compound; symmetry; system; functional; remark; result
ordered FeTe₀.₂₅S₁.₇₅; R3, no. 146; -; DFT-PBE; -; volume 14.2 Å^3/atom
YPaO₄; I4₁/amd, no. 141; neutral Liᵢ defect, 24-atom cell, μi = μi(pure element); r2SCAN+rVV10; doubtful: it includes the strain energy of another functional's geometry; formation energy E_f 1.26 eV
HfSiO₄(10-10); P6₃mc, no. 186; t_film = 5.1 Å; revTPSS; -; electron affinity (EA) 2.79 eV
MgHfP2; R-3m; Se substituting for P, 1 in 14; DFT-PBE; -; D(E) averaged from about 0.4 eV below to about 0.4 eV above EF 0.170 states/eV per atom
Mg2CdZn3O6; P3m1; N substituting for O (site 3 of 6), 1 in 18; SevenNet-0 (machine-learned potential); -; ΔE_sub 5.15 eV
TiPb₂S₆; P-3m1, no. 164; In_Pb defect, 1 out of 8; PET-OMat-S+D3(BJ) (machine-learned potential); -; ΔE_sub -0.70 eV
In₄Ga₄As₃P₅; Amm2, no. 38; -; DFT-PBE; -; formation energy -0.30 eV/atom
NbMoReS₆; Cm, no. 8; -; r2SCAN+D3(BJ); -; hole effective mass (harmonic mean over directions) 0.838 mₑ
C11b CuZr₂(110); -; t_film = 11.3 Å; DFT (LDA); -; electron work function 4.17 eV
CdPtF6; R-3; In substituting for Cd, 1 in 4; PET-OMat-S (machine-learned potential); -; ΔE_sub -0.53 eV
MoGeSi; Pmn21; (100) surface, 6.7 Å film; DFT-PBE; -; D(E) averaged from about 0.2 eV below to about 0.2 eV above EF 0.335 states/eV per atom
ordered MoTe₀.₅S₁.₅; Cm, no. 8; two-dimensional (2D) nanosheet, 1-layer; r2SCAN+rVV10; -; calculated Eg (direct) 1.640 eV